Compound & Space group & Functional & Shear modulus of elasticity [GPa] & Modulus of elasticity [GPa] & ν & ρ [g/cm3] & K [GPa] & Universal elastic anisotropy (AU) & observed \\
\hline
C18H28N4O2S2Si & P-1, triclinic & r2SCAN+rVV10 & 5.8 & 14.8 & 0.29 & 1.38 & 11.5 & 2.0 & - \\
GaAl8 & I4/mmm & r²SCAN & 36.7 & 96.9 & 0.32 & 3.29 & 89.3 & 0.04 & - \\
In3 Rb2 & I4/mmm, tetragonal & r²SCAN & 12.3 & 30.5 & 0.24 & 4.49 & 18.8 & 1.2 & - \\
YbNiC2 & Amm2 & r²SCAN & 96.1 & 235 & 0.22 & 8.91 & 131 & 0.57 & - \\
Ba2 Mn1 O6 Te1 & Fm-3m, cubic & r2SCAN+U & 69.6 & 177 & 0.27 & 6.59 & 128 & 0.25 & - \\
Al1 La2 Sc1 & P2_1/m, monoclinic & r²SCAN & 22.8 & 57.9 & 0.27 & 5.10 & 41.4 & 0.34 & - \\
Ge1 K1 Te3 & P-1, triclinic & r2SCAN+rVV10 & 7.4 & 19.4 & 0.32 & 4.63 & 16.9 & 4.0 & - \\
Ir2 Ta1 V1 & P4/mmm, tetragonal & r²SCAN & 134 & 349 & 0.30 & 17.3 & 291 & 0.45 & - \\
Ge3 Mg1 Pt4 Sr2 & P-4m2, tetragonal & r²SCAN & 22.3 & 62.5 & 0.40 & 9.97 & 102 & 2.7 & - \\
In3 Se4 Sn1 & I4/mmm, tetragonal & r2SCAN+rVV10 & 18.3 & 49.7 & 0.36 & 6.39 & 58.9 & 0.56 & - \\
Mg1 Rh1 Sr1 & P4/nmm, tetragonal & r²SCAN & 22.0 & 56.3 & 0.28 & 4.97 & 41.7 & 0.82 & - \\
anticotunnite lithium oxide & - & r²SCAN & 50.4 & 125 & 0.24 & 2.19 & 79.7 & 1.3 & bulk modulus = 188 GPa (anti-cottunite); Li2O (Fm-3m): Young's modulus = 140 GPa (ceramic); Li2O (fluorite, Fm-3m): density = 2.01 g/cm³ (X-ray) \\
Ca4 Rh7 Sn6 & Im-3m, cubic & r²SCAN & 53.8 & 137 & 0.27 & 7.87 & 101 & 0.09 & - \\
Ca1 Mg11 Zn1 & C2/m, monoclinic & r²SCAN & 25.6 & 62.8 & 0.23 & 2.05 & 38.6 & 0.13 & - \\
Pt9 Sc1 Sn2 & P4/mmm, tetragonal & r²SCAN & 75.3 & 203 & 0.35 & 17.5 & 220 & 0.20 & - \\
BiCuOS & C2221 & r²SCAN & 13.9 & 38.7 & 0.39 & 6.94 & 58.4 & 17 & - \\
In2 Ni1 Pd9 & P4/mmm, tetragonal & r²SCAN & 46.3 & 127 & 0.37 & 11.3 & 168 & 2.0 & - \\
Ag2 La6 Zn1 & P-3m1, trigonal & r²SCAN & 15.1 & 40.3 & 0.33 & 6.74 & 40.0 & 0.38 & - \\
Zr3AuZn2 & P4/mmm & r²SCAN & 32.9 & 90.5 & 0.38 & 8.82 & 122 & 2.8 & - \\
Os1 P4 Ru1 & P2/m, monoclinic & r²SCAN & 162 & 387 & 0.20 & 7.82 & 208 & 0.45 & - \\
As3 Ba3 Ga1 & Pnma, orthorhombic & r2SCAN+rVV10 & 21.2 & 54.4 & 0.28 & 5.17 & 41.2 & 0.36 & As3 Ba3 Ga1 (orthorhombic): density = 5.17 g/cm³ (200 K, calculated from X-ray cell) \\
francisite (BiCu3O2(SeO3)2Cl) & - & r2SCAN+rVV10 & 27.7 & 72.9 & 0.32 & 5.50 & 62.3 & 0.34 & density = 5.42 g/cm³ (francisite, calculated from X-ray cell) \\
ScAlSi2 & I-4m2 & r²SCAN & 56.0 & 142 & 0.27 & 3.38 & 99.8 & 0.93 & - \\
CaSiF6·2H2O & P2_1/c, monoclinic & r²SCAN & 23.0 & 58.8 & 0.28 & 2.70 & 43.8 & 0.27 & - \\